First-principles data

[DFT-HSE06] AlN, Pd(Al) center, charge -2, spin 1/2, about Cs symmetry, nucleus: N with 3 Al at 1.82 Å and 1 Pd at 2.15 Å, 2.15 Å from the atom with the most spin: ¹⁴N Fermi contact hyperfine constant = 13.7 MHz, nitrogen-14 anisotropic hyperfine parameter (A∥ − a)/2 = 5.42 MHz, quadrupolar coupling constant CQ for nitrogen-14 = 1.43 MHz, EFG asymmetry parameter η = 0.01, ∫(ρ↑ − ρ↓) dV over the atom's Voronoi cell = 0.102 electrons, s-orbital spin population in the atom's PAW sphere = 0.006 electrons